First-principles data

According to HSE06@PBE, a sheet of BiSb3Se2Te4 (Pm) (2 layers) has a computed E<sub>g</sub> (direct) of 0.698 eV.
At the LDA level, the (11-20) face of F<sub>2</sub>NaTl (R-3m, rhombohedral) (3.5 Å film) shows a computed E<sub>g</sub> (direct) of 4.178 eV.
At the LDA level, the (11-20) surface of In2NP (P3m1) (7.8 Å film) shows a computed E<sub>g</sub> (direct) of 0.619 eV.
According to r2SCAN+D3(BJ), a sheet of HfPtSe3Te (Pm) (1 layer) (remark: doubtful: the gap is so narrow that the bands may be crossed or inverted) has a computed E<sub>g</sub> (direct) of 0.463 eV.
At the LDA level, Al<sub>5</sub>InN<sub>6</sub> (C2/m, monoclinic) shows a computed E<sub>g</sub> (direct) of 3.208 eV.
According to HSE06@PBE, C<sub>2</sub>HfSi (P3m1, trigonal) has a computed E<sub>g</sub> (direct) of 2.026 eV.
At the PBEsol level, ordered Sc<sub>0.75</sub>Al<sub>0.25</sub>N (C2/m, monoclinic) shows a computed E<sub>g</sub> (direct) of 1.283 eV.
According to PBEsol, BiAsO4 (I41/a) has a computed E<sub>g</sub> (direct) of 2.935 eV.